4H-silicon carbide, Sc_Si–Vac_C, most stable geometry for each charge state / HSE06 hybrid DFT (remark: not checked against measurements) / change in formation energy at a hydrostatic volume change of -1.5% (charge +1, Fermi level at the valence band top) 104 meV / change in formation energy at a hydrostatic volume change of +1.5% (charge +1, Fermi level at the valence band top) -112 meV / change in formation energy at -2% biaxial strain in the (001) plane (charge +1, Fermi level at the valence band top) 377 meV / change in formation energy at +2% biaxial strain in the (001) plane (charge +1, Fermi level at the valence band top) -311 meV / change in formation energy at -1% strain under uniaxial stress along [100] in the most favourable orientation (charge +1, Fermi level at the valence band top) 91 meV / change in formation energy at +1% strain under uniaxial stress along [100] in the most favourable orientation (charge +1, Fermi level at the valence band top) -54 meV